Simulation summary

O-site N in amorphous In-Ga mixed oxide ([In]:[Ga] = 1:1) (in place of an O atom that was bonded to two Ga (1.98, 2.04 Å) and two In (2.16, 2.54 Å)) was studied in HSE06 (remark: a learned potential made the glass; not checked against measurements, and a related check on crystals missed; one site in one model), where its ε(+/-) − E$_{v}$ equals 1.75 eV.
Within HSE06 on r²SCAN geometries, an O atom (bonded to 3 In; 3.95 Å from the defect) at an O vacancy (charge +2; the missing O was bonded to 3 In; nearest metals In at 2.1 Å, In at 2.1 Å, In at 2.3 Å, In at 3.5 Å and In at 3.6 Å) in In$_{2}$O$_{3}$ in the amorphous phase (remark: such values missed their lab check; a learned potential made the glass; includes a lasting rearrangement of the glass) is found to have a nuclear quadrupole coupling constant C_Q of ¹⁷O of 5.52 MHz.